| crystal | lab value | functional | remark | result |
|---|---|---|---|---|
| hexagonal MoSe2(0001) covered by cubic GaAs(100), fit 2 | - | r²SCAN+rVV10 with HSE06 band edges | - | VBM of GaAs relative to MoSe2 0.818 eV; CBM of GaAs relative to MoSe2 0.722 eV |
| P-3m1 CaCd2As2(10-11) on Fm-3m PbS(100), fit 3 | - | r²SCAN+rVV10 with HSE06 band edges | - | VBM of CaCd2As2 relative to PbS 0.475 eV; CBM of CaCd2As2 relative to PbS 0.937 eV |
| rhombohedral ZnPdF6(01-12) covered by hexagonal MoS2(0001) | - | r²SCAN+rVV10 with HSE06 band edges | - | VBM of MoS2 relative to ZnPdF6 3.28 eV; CBM of MoS2 relative to ZnPdF6 0.827 eV |
| rhombohedral KPrTe2(0001) covered by tetragonal SrWO4(112) | - | r²SCAN+rVV10 with HSE06 band edges | 4f levels left out | VBM of SrWO4 relative to KPrTe2 -5.68 eV; CBM of SrWO4 relative to KPrTe2 -1.33 eV |
| R-3c Ga2O3(0001) on R-3c Al2O3(0001) | the interface of Al2O3 with Ga2O3: conduction band offset 3.16 eV (Al2O3's edge is the higher, single crystal, Al2O3 by PVD, XPS Kraut method); the interface of Ga2O3 with Al2O3: valence band offset 0.07 eV (Ga2O3's edge is the higher, film, ALD Al2O3, type I, error 0.20 eV, XPS) | r²SCAN+rVV10 with HSE06 band edges | - | VBM of Ga2O3 relative to Al2O3 -0.00235 eV; CBM of Ga2O3 relative to Al2O3 -3.56 eV |
| P63/mmc MoSe2(0001) on Fm-3m SnF3(110) | - | r²SCAN+rVV10 with HSE06 band edges | - | VBM of MoSe2 relative to SnF3 2.55 eV; CBM of MoSe2 relative to SnF3 -0.0158 eV |
| orthorhombic ZnSiN2(100) covered by GaSe(0001) [P63/mmc] | - | r²SCAN+rVV10 with HSE06 band edges | - | VBM of GaSe relative to ZnSiN2 1.47 eV; CBM of GaSe relative to ZnSiN2 -1.61 eV |
| I-42m Ag2BaGeS4(001) on Fm-3m NaF(100) | - | r²SCAN+rVV10 with HSE06 band edges | - | VBM of Ag2BaGeS4 relative to NaF 3.28 eV; CBM of Ag2BaGeS4 relative to NaF -3.93 eV |
| Pmn21 Cu2HgSiSe4(010) on R-3m Ba2NF(0001) | - | r²SCAN+rVV10 with HSE06 band edges | - | VBM of Cu2HgSiSe4 relative to Ba2NF -0.617 eV; CBM of Cu2HgSiSe4 relative to Ba2NF -1.42 eV |
| cubic BP(110) covered by orthorhombic KAs(001) | - | r²SCAN+rVV10 with HSE06 band edges | - | VBM of KAs relative to BP 1.09 eV; CBM of KAs relative to BP 0.482 eV |
| Pbcn CaNb2O6(010) on R-3 MgTiO3(01-12), fit 2 | - | r²SCAN+rVV10 with HSE06 band edges | - | VBM of CaNb2O6 relative to MgTiO3 -0.781 eV; CBM of CaNb2O6 relative to MgTiO3 -0.763 eV |
| triclinic Mg2V2O7(010) covered by cubic C(100) | - | r²SCAN+rVV10 with HSE06 band edges | - | VBM of C relative to Mg2V2O7 2.09 eV; CBM of C relative to Mg2V2O7 3.17 eV |
| F-43m CdS(110) on Cmme Pb2OClF(001), fit 2 | - | r²SCAN+rVV10 with HSE06 band edges | - | VBM of CdS relative to Pb2OClF 0.663 eV; CBM of CdS relative to Pb2OClF -0.563 eV |
| orthorhombic As2O5(100) covered by tetragonal NaMgAs(001) | - | r²SCAN+rVV10 with HSE06 band edges | - | VBM of NaMgAs relative to As2O5 3.74 eV; CBM of NaMgAs relative to As2O5 1.71 eV |
| R-3m GaGeTe(0001) on I4/mmm Ba2ZrO4(001) | - | r²SCAN+rVV10 with HSE06 band edges | - | VBM of GaGeTe relative to Ba2ZrO4 0.624 eV; CBM of GaGeTe relative to Ba2ZrO4 -3.18 eV |
| tetragonal SrMoO4(101) covered by tetragonal TlInSe2(100) | - | r²SCAN+rVV10 with HSE06 band edges | - | VBM of TlInSe2 relative to SrMoO4 1.98 eV; CBM of TlInSe2 relative to SrMoO4 -2.25 eV |
| cubic Si(100) covered by cubic LaN(100), fit 3 | - | r²SCAN+rVV10 with HSE06 band edges | - | VBM of LaN relative to Si -0.685 eV; CBM of LaN relative to Si -1.16 eV |
| orthorhombic Si2N2O(110) covered by tetragonal Ba4Sb2O(101) | - | r²SCAN+rVV10 with HSE06 band edges | - | VBM of Ba4Sb2O relative to Si2N2O 2.82 eV; CBM of Ba4Sb2O relative to Si2N2O -2.87 eV |
| hexagonal ZnO(10-10) covered by cubic CaO(100) | - | r²SCAN+rVV10 with HSE06 band edges | - | VBM of CaO relative to ZnO 0.106 eV; CBM of CaO relative to ZnO 2.90 eV |
| F-43m ScPdSb(100) on Fd-3m Si(100), fit 2 | - | r²SCAN+rVV10 with HSE06 band edges | - | VBM of ScPdSb relative to Si 0.592 eV; CBM of ScPdSb relative to Si -0.124 eV |
| rhombohedral Ca2PI(10-14) covered by cubic ZnSe(100), fit 2 | - | r²SCAN+rVV10 with HSE06 band edges | - | VBM of ZnSe relative to Ca2PI -0.325 eV; CBM of ZnSe relative to Ca2PI -0.308 eV |
| tetragonal Ba2ZrO4(110) covered by rhombohedral GeTe(11-20), fit 2 | - | r²SCAN+rVV10 with HSE06 band edges | - | VBM of GeTe relative to Ba2ZrO4 2.93 eV; CBM of GeTe relative to Ba2ZrO4 -0.978 eV |
| tetragonal ThOTe(001) covered by cubic YNiSb(100) | - | r²SCAN+rVV10 with HSE06 band edges | - | VBM of YNiSb relative to ThOTe 0.940 eV; CBM of YNiSb relative to ThOTe 0.800 eV |
| R-3m Bi2GeTe4(0001) on Fd-3m Si(111), fit 3 | - | r²SCAN+rVV10 with HSE06 band edges | - | VBM of Bi2GeTe4 relative to Si -0.122 eV; CBM of Bi2GeTe4 relative to Si -0.895 eV |
| orthorhombic CuSbS2(001) covered by hexagonal ZnS(10-10) [4H polytype] | - | r²SCAN+rVV10 with HSE06 band edges | - | VBM of ZnS relative to CuSbS2 -0.490 eV; CBM of ZnS relative to CuSbS2 1.31 eV |
| tetragonal LaCuOSe(102) covered by rhombohedral MoS2(0001) | - | r²SCAN+rVV10 with HSE06 band edges | - | VBM of MoS2 relative to LaCuOSe -0.523 eV; CBM of MoS2 relative to LaCuOSe -1.74 eV |
| P-6c2 BaTiSi3O9(0001) on P63/mmc GaSe(0001) | - | r²SCAN+rVV10 with HSE06 band edges | - | VBM of BaTiSi3O9 relative to GaSe -2.54 eV; CBM of BaTiSi3O9 relative to GaSe 0.738 eV |
| tetragonal XeF2(101) covered by orthorhombic MgNb2O6(100) | - | r²SCAN+rVV10 with HSE06 band edges | - | VBM of MgNb2O6 relative to XeF2 2.10 eV; CBM of MgNb2O6 relative to XeF2 3.40 eV |
| tetragonal CuGaSe2(101) covered by orthorhombic BaPdS2(110) | - | r²SCAN+rVV10 with HSE06 band edges | - | VBM of BaPdS2 relative to CuGaSe2 0.149 eV; CBM of BaPdS2 relative to CuGaSe2 -0.0129 eV |
| cubic Mg2Si(111) covered by rhombohedral ZnTiO3(0001) | - | r²SCAN+rVV10 with HSE06 band edges | - | VBM of ZnTiO3 relative to Mg2Si -3.84 eV; CBM of ZnTiO3 relative to Mg2Si 0.383 eV |
| hexagonal NaO(10-10) covered by cubic PbS(100) | - | r²SCAN+rVV10 with HSE06 band edges | - | VBM of PbS relative to NaO 1.71 eV; CBM of PbS relative to NaO -1.83 eV |
| cubic Cu2O(110) covered by tetragonal Ba2ZnN2(110) | - | r²SCAN+rVV10 with HSE06 band edges | - | VBM of Ba2ZnN2 relative to Cu2O 0.543 eV; CBM of Ba2ZnN2 relative to Cu2O -0.225 eV |